First-principles data

Hf(NEtMe)4 adsorbed on bare Ge(100), with buckled dimers (p(2×2)), coverage 0.39 per nm², intact; ωB97M-V//r²SCAN+rVV10 (remark: the same calculation in r2SCAN+rVV10 missed its lab check); binding energy to the surface (negative if bound): -3.03 eV